Simulation summary

[transition-state theory on HSE06-D3(BJ)//r2SCAN+rVV10 with a CCSD(T) cluster correction] α-cristobalite SiO2(101) with a single-silanol density of 4.9 nm⁻², reaction O-SiHCl2* + NH3 → O-SiCl2(NH2)* + H2 (co-reactant's ligand exchange; following O-H* + SiHCl3 → O-SiHCl2* + HCl; the grafted Si is bonded to one O of the surface), 1.63 nm² supercell (remark: r2SCAN+rVV10 missed its lab check on barriers): log10 of the first-order rate constant in s⁻¹ for barrier crossing from the adsorbed state at 300 °C = -1.5, log10 of the first-order rate constant in s⁻¹ for barrier crossing from the adsorbed state at 400 °C = 0.5